Simulation summary

Formula, Space group, Case, Functional, Remark, Result
α-cristobalite SiO2(101) with 4.9 single silanols per nm², -, "band of the bend of CH bonded to two C and Hf (the 2nd highest in wavenumber of 6 such; one mode per cell) at the reacting site after the step O-H* + HfCp(NMe2)3 → O-Hf(C5H5)(NMe2)2* + HNMe2, 1.6 nm² cell", r²SCAN+rVV10, such values missed their lab check in r2SCAN+rVV10; the product may have lower forms, harmonic wavenumber 1288 cm-1; harmonic wavenumber with D in place of H 1009 cm-1
clean 2×1-reconstructed Si(001) surface, -, "band of the bend of SiH bonded to three Si (2 modes per cell) at the reacting site after the step SiHCl3(g) → SiCl3* + H* (at the two atoms of one dimer (bare Si and bare Si)), computational cell 2.4 nm² in area", r²SCAN+rVV10, the product may have lower forms, harmonic wavenumber (intensity-weighted mean) 615 cm-1; harmonic wavenumber with D in place of H 459 cm-1
β-Si3N4(0001) with 6.0 NH2 and 6.0 NH per nm², -, "band of the Si-N stretch of NH2 bonded to Si (mixed with the motion of the slab's own bonds; bend of NH bonded to two Si; one mode per cell) at the reacting site after the step N-HfCl3* + NH3 → N-HfCl2(NH2)* + HCl (earlier: HfCl4 binds at N-H and loses Cl as HCl), 1.5 nm² cell", DFT (PBEsol), such values missed their lab check in r2SCAN+rVV10; the product may have lower forms, harmonic wavenumber 793 cm-1
monoclinic HfO2, No. 14, "(Sc_Hf + C_O) complex, charge +2, at a 3-fold site of O, C1 symmetry, local vibrational mode: the 2nd highest of 2, mainly a stretch of O-C", HSE06 at r²SCAN's lattice, "its lab check passed, but had no case like this; may lie within the host's longitudinal optical band", harmonic wavenumber 933 cm-1